{"compound": "tetragonal lithium beryllium silicate", "space_group": "I-42m, tetragonal", "system": "temperature: 300, mass of: Be, mass: 40.0", "method": "Boltzmann equation in PET-MAD, on a structure that the potential relaxed and DFT didn't, with Be's mass set to 40", "direction-averaged lattice thermal conductivity κ_lat at 300 K from the phonon BTE with a machine learning potential and one element's atomic mass altered [W m-1 K-1]": 44.33, "phonon thermal conductivity κ_ph in the best heat-conducting direction at 300 K with the mass of one atomic species altered (Boltzmann transport, machine learning interatomic potential) [W m-1 K-1]": 56.68, "lowest directional κ_L at 300 K from the phonon Boltzmann transport equation using a machine-learning interatomic potential, with one element's mass modified [W m-1 K-1]": 19.65, "lattice thermal conductivity anisotropy ratio κ_max/κ_min at 300 K (BTE, machine-learned potential, one element's mass changed)": 2.88, "average isotopically pure lattice thermal conductivity at 300 K (BTE, machine-learning potential, atomic mass of one element changed) [W m-1 K-1]": 45.3, "average phonon linewidth-to-frequency ratio at 300 K from the Boltzmann transport equation using a machine-learned potential with the mass of one element altered [%]": 0.6}